Computed values

Within r2SCAN, a Si dangling bond (backed by three Si, a centre of the Pb family) near the interface of (001) silicon with a Si₄O₅N₂ overlayer (0.9 Å into the Si from interface 1, total charge +1, reaction: among the atoms of Si-H + H in a bond of the channel, a step that breaks Si-H and Si-H and forms Si-Si and H-H) (remark: one path at one site in one model; a lower spin state wasn't relaxed; the same calculation in HSE06 missed its lab check) is found to have an EIS − [E(DB⁰) + E(H₂, gas) + E(h⁺ at Si VBM)] of -0.36 eV.
a Si dangling bond (backed by three Si) near the interface of SiO2 on Si(001) (0.7 Å into the Si from interface 2, total charge +1, reaction: Si-H + H in a bond of the channel → bare Si + H2) was studied in r2SCAN (remark: one path at one site in one model; the reactants have a lower arrangement; the same calculation in HSE06 missed its lab check), where its EIS − [E(DB⁰) + E(H₂, gas) + E(h⁺ at Si VBM)] equals 0.04 eV.